Calculated properties

| compound | symmetry | case | theory | remark | result |
|---|---|---|---|---|---|
| (010)-oriented AuScBaS3 surface | No. 11 | 7.8 Å film | HISS | - | VBM depth below vacuum 6.17 eV |
| PtPd3S8 | No. 12 | - | PBEsol | - | volume 17.2 Å3/atom |
| Mo3Ta | No. 12 | - | PBEsol | doubtful: it relaxed to a cell whose proportions differ from the given one's by over 8% | volume 15.8 Å3/atom |
| BaO2 (barium peroxide) | No. 62 | - | HSE06 | - | theoretical bandgap energy 4.19 eV |